the second intermediate in the aqueous cleavage of the Si-C bond of SiF3-CH2NH2 (a cluster model of a low-k film, as made or after a plasma) by OH⁻, 3 further explicit waters, etchant at 1 mol/L, associative path; at this point: adduct | B3LYP-D4/C-PCM | Si–C_LG distance (LG: leaving group): 1.953 Å
first transition state in the aqueous cleavage of the Si-C bond of SiF3-CH2Cl (a cluster model of a low-k film, as made or after a plasma) by HF, 3 further explicit waters, etchant at 1 mol/L, associative path; at this point: Si-F forms, Si-O forms and H transfer | B3LYP-D4/C-PCM | Si–C_LG distance (LG: leaving group): 1.891 Å | imaginary frequency (absolute value): 99 cm⁻¹
first intermediate in the aqueous cleavage of the Si-C bond of SiF3-CH=CH2 (a cluster model of a low-k film, as made or after a plasma) by HF2⁻, 3 further explicit waters, etchant at 1 mol/L, associative path; at this point: adduct | B3LYP-D4/C-PCM | Si–C_LG distance (LG: leaving group): 1.864 Å
the transition state of the gas-phase reaction HfCp2Cl2 + cyclo[CH2SiH2CH2SiH2] → Hf(CH2SiH2CH2SiH2(cyclo[CHCHCHCHCH]))CpCl2, singlet path; second reactant: a molecular model of a carbosilane ring of two Si; surface modeled: a low-k organosilicate | ωB97X-D3(BJ) (remark: another of the model's groups binds in the highest saddle, which may lie too low) | Si-C distance (forming bond): 2.43 Å | Mayer bond order of the forming Si-C bond: 0.36
first transition state in the aqueous oxidation of the Si-C bond of Si(OSiH3)(OH)2-CH3 (a cluster model of a low-k organosilicate) by HO2⁻, 3 further explicit waters, etchant at 1 mol/L, multistep oxidation; at this point: Si-O forms | B3LYP-D4/C-PCM | Si–C_LG distance (LG: leaving group): 1.854 Å | imaginary frequency (absolute value): 131 cm⁻¹ | Si-O distance (forming bond): 2.390 Å | bond angle between the attacking and departing groups: 80 degrees
gas-phase insertion Si(CH3)3(N(CH3)2) + SiHCl → CH3N(CH3)Si(CH3)2SiHClCH3 | ωB97X-D3(BJ) | Si–C interatomic distance for the bond that reacts in the first reactant: 1.87 Å | Mayer bond order (MBO) of the reactive Si–C bond in the first reactant: 1.13 | q(Si) (Hirshfeld, reactant 1): 0.41 e
third transition state in the aqueous oxidation of the Si-C bond of SiF3-CH2SiH3 (a cluster model of SiC or SiCO) by H2O2 with F⁻, 3 further explicit waters, etchant at 1 mol/L, its parts already together, multistep oxidation; at this point: C-O forms, Si-C breaks and O-O breaks | B3LYP-D4/C-PCM | Si–C_LG distance (LG: leaving group): 2.007 Å | imaginary frequency (absolute value): 518 cm⁻¹
transition state of the gas-phase reaction Hf(CH3O)(MeCp)2(CH3) + SiH(NH2)3 → HfH(CH3O)(MeCp)(CH3) + Si(NH2)3(cyclo[C(CH3)CHCHCHCH]), singlet path; second reactant: a molecular model of a hydride on nitride; surface modeled: silicon nitride | ωB97X-D3(BJ) (remark: another of the model's groups binds in the highest saddle, which may lie too low) | Si-C distance (forming bond): 2.23 Å | Mayer bond order of the forming Si-C bond: 0.56